Task: estimate the DFT-PBEsol result for Hf3Zr3MnInBi (No. 174) (periodic 1/1 multilayer).
Answer: formation energy -0.22 eV per atom